DFT results

Compound, Symmetry, System, Method, Result
K₂Li₂SrBi₂, R3̄m, -, G0W0 with spin-orbit coupling, calculated energy band gap 0.85 eV
RbCu3O2, C2/m, temperature: 300, HSE06 hybrid DFT, "lattice thermal conductivity along the most conductive direction at room temperature from the Boltzmann transport equation with HSE06 1.16 W m-1 K-1; average isotopically pure lattice thermal conductivity at room temperature (BTE, HSE06) 0.78 W m-1 K-1; relative contribution of four-phonon processes to the scattering of heat-carrying modes at room temperature, from the Boltzmann transport equation with HSE06 13.0 %; HSE06 BTE mean free path Λ_50 at 50% thermal conductivity accumulation at room temperature 25.2 nm; κ_lat (a axis, 300 K, HSE06 BTE) 0.58 W m-1 K-1; bb component of the lattice thermal conductivity tensor at room temperature (BTE with HSE06 force constants) 0.62 W m-1 K-1"
ordered Hg₀.₂₅Zn₀.₇₅SiAs₂, P4̄, "gap: own, wavelength: 589, thickness: 500", "r2SCAN with independent particles and r2SCANh's gap, at long wavelengths", n(0) (IPA) 3.28; IPA birefringence Δn(0) in the static limit 0.003
Cs4Al2O4(O2), C2, -, r2SCAN0, formation energy -2.18 eV per atom